DFT results

At the PBEsol level, V$_2$Mo$_{13}$ (space group P-1, #2) (remark: without LO-TO splitting) shows a highest optical phonon frequency at Γ of 280 1/cm.